DFT results

Crystal & Space group & Method & Bulk/shear modulus ratio & Longitudinal elastic wave velocity (v$_{l}$) [km/s] & S-wave velocity V$_{S}$ [km/s] & Average speed of sound [km/s] & Debye temperature θ$_{D}$ [K] & Minimum lattice thermal conductivity [W/mK] \\
\hline
AgAlTeS & Cc & r2SCAN+rVV10 & 3.23 & 4.14 & 1.94 & 2.18 & 221 & 0.52 \\